Compound & System & Method & Remark & Result \\
\hline
O segregated to the Ir(111)/Ru(0001) coherent interface & 0.77 nm² of interface per solute atom, supercell with 1:1 surface cells, rotation angle 0°, in-plane strains in Ru of 0.5% and 0.5% & RPBE & the same calculation in r2SCAN missed its lab check; an idealized interface, with no sites tried inside the Ru; the conductor would break within itself first & Δ(2γ_int) per solute atom in the Rice-Wang model, solute on the Ru fracture surface (negative = embrittling) -4.09 eV \\
Ta at the Σ19 (116)[1-10] symmetric tilt grain boundary in bcc Mo & one solute atom per 0.61 nm² & PBEsol & only its sign in r2SCAN was checked against measurements & Δ(2γ_int) per solute atom in the Rice-Wang model, solute at its most stable site on either fracture surface (negative = embrittling) 0.34 eV \\
substitutional P on the Al site at the Σ3 (111)[1$\bar{1}$0] symmetric tilt grain boundary of CsCl-type NiAl & area per solute atom of 0.57 nm² & RPBE & not checked against measurements & Δ(2γ_int) per solute atom in the Rice-Wang model, solute at its most stable site on either fracture surface (negative = embrittling) -1.10 eV \\
O at the Σ5 (001) twist grain boundary in fcc Ir & area per solute atom of 0.74 nm² & PBEsol & only its sign in r2SCAN was checked against measurements & Δ(2γ_int) per solute atom in the Rice-Wang model, solute at its most stable site on either fracture surface (negative = embrittling) -2.70 eV \\